Computed values

Mg2Rb2PAs [P4mm]
functional: PBEsol on HSE06 bands with spin–orbit coupling
remark: doubtful: a label or description may not fit the structure that was computed
orientation-averaged mobility of holes at room temperature: 21.15 cm² V⁻¹ s⁻¹

3R-MoTe2
functional: PBEsol on HSE06 bands with spin–orbit coupling
orientation-averaged mobility of holes at room temperature: 63.70 cm² V⁻¹ s⁻¹
in-plane (ab) hole mobility at room temperature: 84.02 cm² V⁻¹ s⁻¹

AuLiH2 [R-3m], +3% uniaxial strain along [0001]
functional: PBEsol on HSE06 bands with spin–orbit coupling
remark: doubtful
orientation-averaged mobility of holes at room temperature: 596.8 cm² V⁻¹ s⁻¹
μh along the stress axis at room temperature: 124.4 cm² V⁻¹ s⁻¹
average μh normal to the stress axis at room temperature: 833.0 cm² V⁻¹ s⁻¹

BSe [R-3m]
functional: PBEsol on HSE06 bands with spin–orbit coupling
remark: doubtful
orientation-averaged mobility of holes at room temperature: 313.1 cm² V⁻¹ s⁻¹
mobility of holes in the c direction at room temperature: 561.5 cm² V⁻¹ s⁻¹
p-type carrier mobility at room temperature, perpendicular to the plane of applied strain: 561.5 cm² V⁻¹ s⁻¹

ScAlN2 [P-4m2]
functional: PBEsol on HSE06 bands with spin–orbit coupling
orientation-averaged mobility of holes at room temperature: 55.27 cm² V⁻¹ s⁻¹
in-plane (ab) hole mobility at room temperature: 30.49 cm² V⁻¹ s⁻¹
mobility of holes in the c direction at room temperature: 104.8 cm² V⁻¹ s⁻¹
in-plane averaged hole mobility μh (strained plane, T = 300 K): 67.66 cm² V⁻¹ s⁻¹
p-type carrier mobility at room temperature, perpendicular to the plane of applied strain: 30.49 cm² V⁻¹ s⁻¹

Li3Sb [Fm-3m], +3% biaxial strain in the (001) plane
functional: PBEsol on HSE06 bands with spin–orbit coupling
remark: doubtful: the differences between the cells may be largely numerical noise or rounding
orientation-averaged mobility of holes at room temperature: 101.8 cm² V⁻¹ s⁻¹
in-plane averaged hole mobility μh (strained plane, T = 300 K): 103.1 cm² V⁻¹ s⁻¹
p-type carrier mobility at room temperature, perpendicular to the plane of applied strain: 99.15 cm² V⁻¹ s⁻¹

ordered Si0.5Ge0.25Sn0.25 [Fmm2], at 2 GPa
functional: PBEsol on HSE06 bands with spin–orbit coupling
orientation-averaged mobility of holes at room temperature: 1587 cm² V⁻¹ s⁻¹

AlAuHf [F-43m], +0.5% biaxial strain in the (001) plane
functional: PBEsol on HSE06 bands with spin–orbit coupling
remark: doubtful
orientation-averaged mobility of holes at room temperature: 41.85 cm² V⁻¹ s⁻¹
in-plane averaged hole mobility μh (strained plane, T = 300 K): 40.45 cm² V⁻¹ s⁻¹
p-type carrier mobility at room temperature, perpendicular to the plane of applied strain: 44.64 cm² V⁻¹ s⁻¹

Ge2Si [I4_1/amd], +2% biaxial strain in the (110) plane
functional: PBEsol on HSE06 bands with spin–orbit coupling
orientation-averaged mobility of holes at room temperature: 17680 cm² V⁻¹ s⁻¹
in-plane averaged hole mobility μh (strained plane, T = 300 K): 13350 cm² V⁻¹ s⁻¹

MgGeN2 [I-42d], -3.6% biaxial strain in the (110) plane
functional: PBEsol on HSE06 bands with spin–orbit coupling
remark: doubtful
orientation-averaged mobility of holes at room temperature: 45.32 cm² V⁻¹ s⁻¹
in-plane averaged hole mobility μh (strained plane, T = 300 K): 45.34 cm² V⁻¹ s⁻¹

RhNaS2 [P-3m1]
functional: PBEsol on HSE06 bands with spin–orbit coupling
orientation-averaged mobility of holes at room temperature: 17.79 cm² V⁻¹ s⁻¹
in-plane (ab) hole mobility at room temperature: 21.67 cm² V⁻¹ s⁻¹
mobility of holes in the c direction at room temperature: 10.04 cm² V⁻¹ s⁻¹

GaAlN2 [P-4m2], +1.6% biaxial strain in the (001) plane
functional: PBEsol on HSE06 bands with spin–orbit coupling
remark: doubtful
orientation-averaged mobility of holes at room temperature: 50.47 cm² V⁻¹ s⁻¹
in-plane averaged hole mobility μh (strained plane, T = 300 K): 50.04 cm² V⁻¹ s⁻¹
expt.: Al0.5Ga0.5N (alloy, wurtzite, P63mc): hole mobility = 2.7 cm²/(V s) (film, 2.2e+17 carriers per cm³, p-type, Mg-doped, on AlN/sapphire template)

Al2MgGeN4 [I-42m]
functional: PBEsol on HSE06 bands with spin–orbit coupling
remark: doubtful
orientation-averaged mobility of holes at room temperature: 16.42 cm² V⁻¹ s⁻¹
in-plane (ab) hole mobility at room temperature: 16.32 cm² V⁻¹ s⁻¹
mobility of holes in the c direction at room temperature: 16.63 cm² V⁻¹ s⁻¹
in-plane averaged hole mobility μh (strained plane, T = 300 K): 16.47 cm² V⁻¹ s⁻¹
p-type carrier mobility at room temperature, perpendicular to the plane of applied strain: 16.32 cm² V⁻¹ s⁻¹